Calculated properties

Within HSE06 hybrid DFT, interstitial O in amorphous InGaZnO4 (at a site where it rests at charge 0 as a peroxide ion, with O bonded to Ga at 1.84 Å, In at 2.18 Å, and O bonded to Zn at 1.98 Å, Zn at 2.02 Å) (remark: a learned potential made the glass; not checked against measurements, and a related check on crystals missed; the RPA puts such levels lower in energy; one site in one model) is found to have a (0/2-) defect level below the bottom of the conduction band of 0.99 eV.